Calculated properties

In2GaAl3P6 (#6), neutral Al vacancy (V_Al) (site 1 of 3), 24-atom simulation cell, with respect to the elemental phases by mBEEF (remark: doubtful: it includes the strain energy of another functional's geometry) → energy of formation 5.36 eV
Pt4PdS8 (#166), neutral S vacancy (V_S) (3-fold site), 26-atom simulation cell, with respect to the elemental phases by r2SCAN-L (remark: doubtful: it includes the strain energy of another functional's geometry) → energy of formation 2.00 eV
hollandite-type KCr4O8, neutral O vacancy (V_O) (site 1 of 2), 26-atom simulation cell, with respect to the elemental phases by r2SCAN+rVV10 (remark: doubtful: it includes the strain energy of another functional's geometry) → energy of formation 4.00 eV
InSeS (#14), neutral O at an interstitial site (O_i), 24-atom simulation cell, with respect to the elemental phases by r2SCAN meta-GGA → energy of formation -0.66 eV